non-crystalline HfO2 with 6.7 surface OH groups per square nanometer, reaction O-H* + Hf(NMe2)4 → O-Hf(NMe2)3* + HNMe2 (Hf(NMe2)4 = tetrakis(dimethylamido)hafnium) at a full inhibitor layer of benzoic acid (bound by PhCOOH + OH* → C7H5O2* + H2O; 5.0 per nm²), less one molecule per cell,, in-plane cell area 1.19 nm² by optB88-vdW//r2SCAN+rVV10 (remark: not checked against measurements; a higher saddle may lie on the way; a surface atom is drawn up, over an unknown barrier; an unconfirmed saddle; one patch of a glass that a learned potential made; the inhibitors move aside, over an unknown barrier) => E_TS − E(separated reactants) 1.70 eV, ΔE‡ (from the adsorbed state) 2.70 eV, ΔE_TS, inhibited minus uninhibited surface, each at its best site 3.72 eV